Within r²SCAN+rVV10, R-3m Sb(0001) on R-3m TlSbTe2(0001) is found to have a shortest interatomic distance across the interface of 3.30 Å and an interfacial dipole of 0.614 eV.
Within r²SCAN+rVV10, face-centered cubic Au(111) on top of monoclinic La2SiO5(10-1), coincidence cell 3 (remark: this method failed a lab check: work of separation) is found to have an ideal work of separation of 0.738 J/m2.
P63/mmc Ho(0001) on P63/mmc Mg(0001) was studied in r²SCAN+rVV10, where its ideal work of separation equals 1.88 J/m2, its shortest interatomic distance across the interface equals 3.15 Å and its contact potential across the interface equals -0.546 eV.
Within r²SCAN+rVV10 with HSE06 band edges, the trigonal SnSe2(0001)/cubic Si(111) interface, coincidence cell 2 is found to have a VBM of SnSe2 relative to Si of -0.469 eV and a CBM of SnSe2 relative to Si of -0.316 eV.